glassy GeS2, reaction S-S + CH3OH → S-OCH3 + H-S of one molecule with one S-S bond, at one 2.06 Å bond picked for a low transition state, with the attacked S bonded to 1 S and 1 Ge, and the leaving S to 1 S and 1 Ge at an angle of 100° to the bond, in the product by r2SCAN+rVV10 (remark: a learned potential made the glass; other bonds change too) => Bader charge on S at the site of attack 0.20 e, QTAIM charge of the leaving S atom -0.28 e, Bader charge on the O atom of the molecule -1.08 e, Bader charge of the transferred hydrogen -0.01 e